Computed values

formula, case, functional, remark, result
non-crystalline Al₃O₃N, "reaction Al-N + H2O → Al-OH + H-N of one molecule with one Al-N bond, average of 3 typical bonds", r2SCAN on r2SCAN+rVV10 geometries, the same calculation in r2SCAN+rVV10 missed its lab check on reaction energies; a learned potential made the glass; the search is unsure in glasses with a metal; many such bonds gave no path; at some sites the attacked bond doesn't fully break, ΔEr with respect to the isolated gas molecule and the empty glass host (exothermic if < 0) 0.61 eV
low-density non-crystalline InGaZnO₄ (mass density 5.53 g/cm³), nearest metal to an H on metal at interstitial H (charge -1), LAK on r2SCAN geometries, such values missed their lab check; a learned potential made the glass; some sites include a lasting rearrangement of the glass; most sites probably have a lower form, "⁶⁷Zn nuclear quadrupole coupling constant C_Q (mean absolute value, 15 sites with Zn in that position) 21.5 MHz; ⁶⁷Zn C_Q magnitude (min of 15 Zn sites) 10.8 MHz; ⁶⁷Zn C_Q magnitude (max of 15 Zn sites) 38.6 MHz; spread (1 s.d.) in the absolute value of the nuclear quadrupole coupling constant C_Q of ⁶⁷Zn among 15 sites where the atom is zinc 8.8 MHz; size of the quadrupole coupling C_Q of ⁶⁷Zn (mean over the 8 sites where it's bonded to 3 O and 1 H) 23.0 MHz; size of the quadrupole coupling C_Q of ⁶⁷Zn (mean over the 6 sites where it's bonded to 4 O and 1 H) 20.5 MHz"